Simulation summary

Crystal	Symmetry	Case	Functional	Remark	Result
Ti at the Σ13 (314̄0) symmetric tilt grain boundary about [0001] in hcp Ru	-	solute on the roomiest Ru site, 0.83 nm² of boundary per solute atom	DFT-r2SCAN	this method missed its lab check	segregation energy relative to a substitutional site in bulk Ru (negative = favorable segregation) -0.81 eV
gas-phase reaction Al(CH3CH2CH2CH2)(CH3)2 → Al(CH3)2 + CH3CH2CH2CH2	-	-	a collision-limit estimate on PBE0-D3(BJ) with Lindemann falloff	not checked against measurements	log10(k_max / s⁻¹) at 300 °C in 100 Pa N₂, with k_max an upper bound on the rate constant -8.5
corundum-type Ga₂O₃	-	Ta dopant on a Ga site, q = +2	HSE06 (partly with r2SCAN force constants) + T-matrix	not checked against measurements; the defect's scattering is probably a little low; a weak resonance can come from the cell's size	phonon frequency at the scattering resonance 2.7 THz
HfO2	P42/nmc	B on O's site, with the pure elements as reservoirs	rev-vdW-DF2 with HSE06 band edges	an unsure finite-size correction; not checked against measurements	midgap formation energy 2.21 eV; thermodynamically stable charge state at EF = E_VBM + Eg/2 5 e
amorphous mixed oxide of indium, gallium and zinc in the atomic proportions 1:3:2	-	Ga atom (bonded to 5 O; 2.47 Å from the defect) at an O vacancy holding two H (charge +2; as one H on metal and a hydroxyl; the missing O was bonded to 1 In, 1 Ga and 2 Zn; nearest metals Ga at 1.7 Å, Zn at 2.1 Å, Zn at 2.3 Å, In at 2.8 Å and Ga at 3.5 Å)	DFT-r2SCAN	such values missed their lab check; a learned potential made the glass	⁷¹Ga C_Q -13.8 MHz; EFG asymmetry parameter η 0.61
the (111) twin boundary in monoclinic ZrO2	-	-	DFT-r2SCAN	not checked against measurements	work of separation relative to the crystal's relaxed free surfaces 1.72 J/m^2; ideal work of cleavage of the bulk crystal on the GB planes 2.70 J/m^2
amorphous In-Ga mixed oxide with a molar In-to-Ga ratio of 1:5	-	H atom (of a hydroxyl; nearest O at 0.978 and 1.73 Å; its O has Ga at 1.94 Å (which has 5 O), Ga at 2.16 Å (5 O)) at interstitial H (charge -1; as a hydroxyl; nearest metals Ga at 2.6 Å, Ga at 2.6 Å, Ga at 2.7 Å, Ga at 2.8 Å and Ga at 2.8 Å)	HSE06 on r2SCAN geometries	such values missed their lab check, which had only other elements; a learned potential made the glass; metals trap two of the electrons, and in HSE06 such forms are almost never as stable as charge +1; includes a lasting rearrangement of the glass	²H quadrupolar coupling constant (C_Q) 0.246 MHz; EFG asymmetry parameter η 0.02
C-type Y₂O₃	-	complex of a F dopant on an O site and interstitial H, charge 0, atom: F with 4 Y at 2.34 to 2.55 Å and 4 O at 2.87 to 2.93 Å, part of the defect	PBEsol ΔSCF on r2SCAN geometries	such values missed their lab check, which had only other elements	F 1s binding energy minus that of fluorine substituting for oxygen in charge state +1 -0.49 eV
bulk MgCl₂ crystal	R-3m	etch reaction MgCl2(s) + CH3OH(g) → MgCl(OCH3)(g) + HCl(g)	ωB97M-V//r2SCAN+rVV10	only r2SCAN+rVV10 has a lab check's verdict	overall reaction energy, normalised to the number of atoms removed 3.55 eV
the reaction H2* → 2 H* on Rh(111) precovered with 7.0 Cl per nm²	-	1.01 nm² cell	harmonic transition-state theory on optB88-vdW//rev-vdW-DF2	the same calculation in rev-vdW-DF2 missed its lab check on clean surfaces' barriers	log10 of the forward rate coefficient in s⁻¹ at 200 °C 7.7; log10 of the forward rate coefficient in s⁻¹ at 300 °C 8.1; log10 of the forward rate coefficient in s⁻¹ at 400 °C 8.4; log10 of the site-normalized backward rate constant in s⁻¹ at unit coverages, 300 °C 8.8; log10 of the reactive sticking coefficient at 300 °C, neglecting site blocking by the layer -3.5
atomic Cl adsorbate on the Si-terminated PtSi(011) slab (axis setting b < a < c)	-	-	r2SCAN+rVV10//rev-vdW-DF2	the same calculation in rev-vdW-DF2 missed its lab check on binding energies	adsorption free energy in the harmonic approximation at 200 °C and 10 Pa -3.02 eV; adsorption free energy in the harmonic approximation at 300 °C and 10 Pa -2.81 eV; adsorption free energy in the harmonic approximation at 400 °C and 10 Pa -2.61 eV
bare (110)-oriented tungsten surface	-	ordered monolayer of the carboxylic acid C11H5F17O2 (R-COOH → RCOO* + ½ H2, R = 1H,1H,2H,2H-perfluorodecyl), packing density 2.83 molecules/nm², 1 per supercell	optB88-vdW on rev-vdW-DF2 geometries	not checked against measurements; noisy by about 0.05 eV	bare-surface work function Φ0 5.08 eV